Calculated properties

rev-vdW-DF2 gives an antiparallel bilayer of boron phosphide sliding from Ab Ba to Ab Cb stacking (sites lettered from the bottom, anions in capitals) (remark: not checked against measurements) an in-plane lattice parameter a constrained to the monolayer value of 3.210 Å. r²SCAN+rVV10 predicts that a 5-layer stack of MoSe2 in AbA CaC BcB CaC AbA stacking (sites lettered from the bottom, anions in capitals) has an in-plane lattice parameter a constrained to the monolayer value of 3.302 Å, a Δφ (electrostatic potential in vacuum, above minus below) of 0.0 mV and an OOP 2D polarization (positive when pointing up) of 0.000 pC/m. r²SCAN+rVV10 gives the bilayer of WSSe (S-W-Se from the bottom) over WSSe (Se-W-S from the bottom) along the sliding path from AbA BcB to AbA CaC (at -2% biaxial strain, sites lettered from the bottom, anions in capitals) (remark: not checked against measurements) a lattice constant set equal to that of the correspondingly strained monolayer of 3.172 Å, a size of the electrostatic potential jump across an isolated WSSe layer strained to this lattice of 0.736 V, a change in the electrostatic potential offset (upper vacuum plateau minus lower) of 116.3 mV, a switchable 2D polarisation (half the magnitude of the change in vertical dipole per unit area) of 0.515 pC/m, an energy per unit area required to separate the layers of 22.18 meV Å⁻² and a barrier to relative in-plane translation of the layers of 13.99 meV per unit cell. rev-vdW-DF2 gives a parallel bilayer of WSi2N4 sliding from AbBcBbA BcCaCcB to AbBcBbA CaAbAaC stacking (under a vertical pressure of 1 GPa, sites lettered from the bottom, anions in capitals) (remark: not checked against measurements) an in-plane lattice parameter a constrained to the monolayer value of 2.909 Å, a change in the electrostatic potential offset (upper vacuum plateau minus lower) of -345.8 mV, a switchable 2D polarisation (half the magnitude of the change in vertical dipole per unit area) of 1.531 pC/m, a maximum interlayer shear stress of 622 MPa, a 2D elastic stiffness c11 (single layer) of 558.6 N/m and a 2D elastic stiffness c12 (single layer) of 156.1 N/m. rev-vdW-DF2 predicts that an antiparallel bilayer of GaSe-type AlS on HfS2 sliding from AbC AccA to AbC BaaB stacking (sites lettered from the bottom, anions in capitals, strained to a common lattice) (remark: not checked against measurements) has an a of 3.590 Å, a change in the electrostatic potential offset (upper vacuum plateau minus lower) of -49.1 mV, a switchable 2D polarisation (half the magnitude of the change in vertical dipole per unit area) of 0.217 pC/m and a peak τ along the sliding path out of AbC AccA stacking of 358 MPa. DFT (PBEsol) gives an α-In2Se3-type monolayer of In2SSe2 (Se-In-S-In-Se from the bottom) (relaxed from a polar start, fourfold metal below and sixfold above) (remark: not checked against measurements) an a of 3.983 Å, a vertical distance between the topmost and bottommost atoms of 6.55 Å, a central-anion displacement above the metal mid-height of 0.415 Å, an OOP 2D polarization (positive when pointing up) of -12.20 pC/m and an electrostatic potential step ΔV (upper minus lower vacuum) of -1.378 V. DFT-LDA predicts that α-In2Se3-prototype monolayer GaInSSe2 (top to bottom Se-In-S-Ga-Se) (relaxed from a polar start, fourfold metal below and sixfold above) (remark: not checked against measurements) has an a of 3.834 Å, a vertical distance between the topmost and bottommost atoms of 6.24 Å, a central-anion displacement above the metal mid-height of 0.300 Å, an OOP 2D polarization (positive when pointing up) of -12.84 pC/m and an electrostatic potential step ΔV (upper minus lower vacuum) of -1.450 V. optB86b-vdW gives a bilayer of BiTeBr (Te-Bi-Br from the bottom) on BiTeBr (Br-Bi-Te from the bottom) sliding from AcB CbA to AcB AcB stacking (sites lettered from the bottom, anions in capitals) (remark: not checked against measurements) an in-plane lattice parameter a constrained to the monolayer value of 4.265 Å.